We ran DFT (r2SCAN) on FeZr₂Si₂ (No. 12) (uniaxial strain ε = -1.5% along [001]) and found that its volume is 15.9 Å³/atom.
We ran EAM (force field) on Cu₂NiCo (No. 187) (remark: without LO-TO splitting) and found that its top optical phonon is 289 cm-1.
We ran HISS on C₉H₁₀P₂ (No. 4) (remark: doubtful) and found that its mean electron mass is 4.09 m_e.
We ran DFT (PBEsol) on Co4SiGe (Pmc21) and found that its density of states within about 0.4 eV of the Fermi level is 1.061 states/eV per atom, its spin polarisation near the Fermi level is -7.68 %, its shear modulus (Hill average) is 106.2 GPa, its Young's modulus (Hill average) is 276.6 GPa, its largest spin moment on one atom is 0.387 μB and its Poisson's ratio (Hill average) is 0.302.